DFT results

[DFT (PBE)] HfN3TaZr (P3m1), at 5 gigapascals: ΔV/V = -1.730 %
[DFT (PBE)] ordered Si1.5Sn0.5C (I-4m2), at 5 gigapascals: ΔV/V = -4.721 %
[DFT (PBE)] anatase O2Ti (I41/amd), at 12 gigapascals: ΔV/V = -6.306 %
[DFT (r2SCAN)] CoNi4Si10 (I4/m), at 5 gigapascals: ΔV/V = -2.660 %